First-principles data

HSE06 ΔSCF on r²SCAN geometries predicts that a substitutional Si impurity at the In site complexed with a P monovacancy in zinc-blende InP (#216) (charge 0, atom: P with 1 Si at 2.34 Å and 3 In at 2.57 to 2.59 Å, 2.3 Å from the defect) (remark: such values missed their lab check, which had only other elements; one k-point can split like atoms by about 0.3 eV) has a P 2p core-level binding energy shift from the defect-free crystal of 0.16 eV.

PBEsol ΔSCF on r²SCAN geometries gives a substitutional P impurity at the Si site complexed with H in an interstitial position in zircon (O4SiZr) (charge -2, atom: P with 1 H at 1.38 Å, 3 O at 1.66 to 1.81 Å and 1 Si at 2.48 Å, part of the defect) (remark: such values missed their lab check, which had only other elements) a P 2p BE shift referenced to the phosphorus-on-silicon defect with charge +1 of -3.92 eV.

PBEsol ΔSCF on r²SCAN geometries predicts that a gallium–phosphorus divacancy in zinc-blende GaP (charge 0, atom: P with 4 Ga at 2.31 to 2.41 Å, 3.9 Å from the defect) (remark: such values missed their lab check, which had only other elements; one k-point can split like atoms by about 0.3 eV) has a P 2p core-level binding energy shift from the defect-free crystal of 0.33 eV.

PBEsol ΔSCF on r²SCAN geometries predicts that P on Si's site next to Ti on Hf's site in HfSiO4 (I41/amd) (charge +1, atom: P with 4 O at 1.53 to 1.55 Å, part of the defect) (remark: such values missed their lab check, which had only other elements) has a P 2p BE shift referenced to the phosphorus-on-silicon defect with charge +1 of -0.20 eV.